DFT results

According to DFT-r2SCAN, the (110) surface plane of Hf2Zr2NbN5 (space group No. 107) (6.7 Å film) has a vacuum work function of 2.17 eV.

According to TM, the (10-11) surface of Pd3S2 (space group R32) (8.7 Å film) has a vacuum work function of 4.80 eV.

According to vdW-DF3-opt2, the (10-11) surface plane of RuCu2Al6 (space group No. 164) (9.9 Å film) has a vacuum work function of 4.27 eV.

According to DFT-r2SCAN, the (10-10) surface plane of MgYAl (space group No. 189) (19.0 Å film) has a vacuum work function of 3.29 eV.

At the mBEEF level, a sheet of RhSb3S8 (space group R-3m) (2 layers) shows a vacuum work function of 5.48 eV.

According to DFT-PBEsol, the (11-20) surface plane of ordered Ba0.5Ca0.5Ni2Ge (space group No. 187) (10.2 Å film) has a vacuum work function of 3.41 eV.

At the WC level, the (001) surface plane of Ta4In (space group No. 87) (3.5 Å film) shows a vacuum work function of 3.69 eV.

According to DFT-r2SCAN, the (100) surface of InCu3Au4Sn4 (space group C2/m) (6.6 Å film) (remark: doubtful: the k-mesh, or the interpolation on it, may be too coarse) has a vacuum work function of 4.34 eV.

According to HISS, the (001) surface plane of Nb5Ru6Pt (space group No. 71) (6.3 Å film) has a vacuum work function of 4.81 eV.

At the DFT-PBEsol level, a (101) thin film of Sc2Sb (about 7 Å thick, with Y for the outermost Sc) shows a vacuum work function of 3.01 eV.

According to DFT (LDA), the (0001) surface of Sc4IrNi2 (space group R-3m) (21.5 Å film) has a vacuum work function of 2.80 eV.

At the WC level, the (0001) surface plane of tin (space group No. 194) (15.1 Å film, hydrogen-capped) shows a vacuum work function of 4.45 eV.